DFT results

Calculations on gaseous PtH (name: platinum monohydride) with ωB97M-V//ωB97X-D3(BJ) (remark: spin-contaminated; the ion may have a lower form) yield a ΔE_relax (cation, neutral geometry → cation geometry) of -0.01 eV.
Calculations on gaseous HfI4 (name: hafnium tetraiodide) with ωB97M-V//ωB97X-D3(BJ) yield a ΔE_relax (cation, neutral geometry → cation geometry) of -0.39 eV and an E(anion, optimized) − E(anion, neutral geometry) of -0.35 eV.
With ωB97M-V//ωB97X-D3(BJ), we obtain for gaseous ZnEt(SH) (name: ethyl(sulfanyl)zinc) a ΔE_relax (cation, neutral geometry → cation geometry) of -0.30 eV.
Calculations on gaseous W(NH2) (name: amidotungsten) with ωB97M-V//ωB97X-D3(BJ) (remark: a ground state's spin is unsure) yield a ΔE_relax (cation, neutral geometry → cation geometry) of -0.02 eV and an E(anion, optimized) − E(anion, neutral geometry) of -0.12 eV.
Calculations on gaseous SnF(NH2) (name: amidofluorotin) with ωB97M-V//ωB97X-D3(BJ) yield a ΔE_relax (cation, neutral geometry → cation geometry) of -0.77 eV and an E(anion, optimized) − E(anion, neutral geometry) of -0.29 eV.
With ωB97M-V//ωB97X-D3(BJ), we obtain for gaseous RhCp(C2Me2) (name: (2-butyne)(cyclopentadienyl)rhodium) a ΔE_relax (cation, neutral geometry → cation geometry) of -0.77 eV and an E(anion, optimized) − E(anion, neutral geometry) of -0.32 eV.
With ωB97M-V//ωB97X-D3(BJ), we obtain for gaseous GeMe3(NHMe) (name: trimethyl(methylamino)germane) a ΔE_relax (cation, neutral geometry → cation geometry) of -0.65 eV.
Calculations on gaseous SiF3(NEtMe) (name: (ethylmethylamino)trifluorosilane) with ωB97M-V//ωB97X-D3(BJ) yield a ΔE_relax (cation, neutral geometry → cation geometry) of -0.55 eV.
With ωB97M-V//ωB97X-D3(BJ), we obtain for gaseous LuF3 (name: lutetium trifluoride) a ΔE_relax (cation, neutral geometry → cation geometry) of -1.08 eV and an E(anion, optimized) − E(anion, neutral geometry) of -0.25 eV.
Calculations on gaseous PhNMe2 (name: N,N-dimethylaniline) with ωB97M-V//ωB97X-D3(BJ) yield a ΔE_relax (cation, neutral geometry → cation geometry) of -0.19 eV.
With ωB97M-V//ωB97X-D3(BJ), we obtain for gaseous Ge2H4 (name: digermene) a ΔE_relax (cation, neutral geometry → cation geometry) of -0.30 eV and an E(anion, optimized) − E(anion, neutral geometry) of -0.91 eV.
With ωB97M-V//ωB97X-D3(BJ), we obtain for gaseous Si(nBu)Cl3 (name: butyltrichlorosilane) a ΔE_relax (cation, neutral geometry → cation geometry) of -0.83 eV.
Calculations on gaseous TiOBr2 (name: dibromooxotitanium) with ωB97M-V//ωB97X-D3(BJ) yield a ΔE_relax (cation, neutral geometry → cation geometry) of -0.72 eV and an E(anion, optimized) − E(anion, neutral geometry) of -0.29 eV.
Calculations on gaseous GaF2I (name: difluoroiodogallium) with ωB97M-V//ωB97X-D3(BJ) yield a ΔE_relax (cation, neutral geometry → cation geometry) of -0.39 eV and an E(anion, optimized) − E(anion, neutral geometry) of -1.27 eV.
With ωB97M-V//ωB97X-D3(BJ), we obtain for gaseous SiClI3 (name: chlorotriiodosilane) an E(cation//rearranged cation) − E(cation//neutral) of -0.45 eV and an E(anion, optimized) − E(anion, neutral geometry) of -1.03 eV.
With ωB97M-V//ωB97X-D3(BJ), we obtain for gaseous Ga(C5Me5) (name: (pentamethylcyclopentadienyl)gallium) (remark: a structure keeps a stray imaginary mode) a ΔE_relax (cation, neutral geometry → cation geometry) of -0.45 eV.
With ωB97M-V//ωB97X-D3(BJ), we obtain for gaseous Mo(NtBu)F (name: (tert-butylimido)fluoromolybdenum) a ΔE_relax (cation, neutral geometry → cation geometry) of -0.29 eV and an E(anion, optimized) − E(anion, neutral geometry) of -0.06 eV.
With ωB97M-V//ωB97X-D3(BJ), we obtain for gaseous ZnEt(CF3) (name: ethyl(trifluoromethyl)zinc) a ΔE_relax (cation, neutral geometry → cation geometry) of -0.65 eV.
Calculations on gaseous SiH3(tBu) (name: (tert-butyl)silane) with ωB97M-V//ωB97X-D3(BJ) yield a ΔE_relax (cation, neutral geometry → cation geometry) of -0.93 eV.
With ωB97M-V//ωB97X-D3(BJ), we obtain for gaseous GeCl3(Me-amd) (name: trichloro(N,N'-dimethylacetamidinato)germane) a ΔE_relax (cation, neutral geometry → cation geometry) of -0.43 eV.
Calculations on gaseous C4F10 (name: decafluorobutane) with ωB97M-V//ωB97X-D3(BJ) yield a ΔE_relax (cation, neutral geometry → cation geometry) of -0.87 eV.
Calculations on gaseous WO2(OH)2 (name: dihydroxodioxotungsten) with ωB97M-V//ωB97X-D3(BJ) yield a ΔE_relax (cation, neutral geometry → cation geometry) of -0.57 eV.
With ωB97M-V//ωB97X-D3(BJ), we obtain for gaseous TeCl(NHMe) (name: chloro(methylamido)tellurium) a ΔE_relax (cation, neutral geometry → cation geometry) of -0.31 eV and an E(anion, optimized) − E(anion, neutral geometry) of -1.23 eV.
Calculations on gaseous As(OMe)2 (name: dimethoxoarsenic) with ωB97M-V//ωB97X-D3(BJ) yield a ΔE_relax (cation, neutral geometry → cation geometry) of -0.93 eV and an E(anion, optimized) − E(anion, neutral geometry) of -0.26 eV.
With ωB97M-V//ωB97X-D3(BJ), we obtain for gaseous MoO2HCl (name: chlorohydridodioxomolybdenum) an E(cation//rearranged cation) − E(cation//neutral) of -3.37 eV and an E(anion, optimized) − E(anion, neutral geometry) of -0.54 eV.
With ωB97M-V//ωB97X-D3(BJ), we obtain for gaseous BeBr (name: beryllium monobromide) a ΔE_relax (cation, neutral geometry → cation geometry) of -0.11 eV and an E(anion, optimized) − E(anion, neutral geometry) of -0.11 eV.
With ωB97M-V//ωB97X-D3(BJ), we obtain for gaseous SnH2(tBu) (name: (tert-butyl)dihydridotin) a ΔE_relax (cation, neutral geometry → cation geometry) of -0.75 eV and an E(anion, optimized) − E(anion, neutral geometry) of -0.54 eV.
Calculations on gaseous ZrO2 (name: zirconium dioxide) with ωB97M-V//ωB97X-D3(BJ) yield a ΔE_relax (cation, neutral geometry → cation geometry) of -0.23 eV and an E(anion, optimized) − E(anion, neutral geometry) of -0.05 eV.
With ωB97M-V//ωB97X-D3(BJ), we obtain for gaseous CI (name: iodomethylidyne radical) a ΔE_relax (cation, neutral geometry → cation geometry) of -0.19 eV and an E(anion, optimized) − E(anion, neutral geometry) of -0.24 eV.
Calculations on gaseous BH2I (name: iodoborane) with ωB97M-V//ωB97X-D3(BJ) yield a ΔE_relax (cation, neutral geometry → cation geometry) of -0.02 eV and an E(anion, optimized) − E(anion, neutral geometry) of -0.14 eV.
Calculations on gaseous Te(SiH3) (name: (silyl)tellurium) with ωB97M-V//ωB97X-D3(BJ) yield a ΔE_relax (cation, neutral geometry → cation geometry) of -0.18 eV and an E(anion, optimized) − E(anion, neutral geometry) of -0.11 eV.
With ωB97M-V//ωB97X-D3(BJ), we obtain for gaseous GeFBr3 (name: tribromofluorogermane) a ΔE_relax (cation, neutral geometry → cation geometry) of -0.60 eV and an E(anion, optimized) − E(anion, neutral geometry) of -1.19 eV.